Calculated properties

Q: What does MACE-MPA-0 (machine-learned potential) give for EuSnN2 (P3m1, No. 156) (-1% (10-10) biaxial strain)?
A: The elastic strain energy is 0.360 meV/atom and the average in-plane stress (tensile positive) is -0.318 GPa.

Task: estimate the DFT-PBEsol result for Al2PSb (R3m) (-2.4% biaxial strain in the (11-20) plane).
Answer: elastic strain energy 12.21 meV/atom and average in-plane stress (tensile positive) -3.300 GPa

Task: estimate the DFT-r2SCAN result for ferruccite (NaBF4) (+3.6% [010]/[001] shear strain).
Answer: elastic strain energy 0.808 meV/atom and shear stress component 0.616 GPa

Task: estimate the DFT-PBE result for HfSiO4 (R-3m) (+1.5% biaxial strain in the (0001) plane, other dimensions held).
Answer: elastic strain energy 7.260 meV/atom and average in-plane stress (tensile positive) 3.455 GPa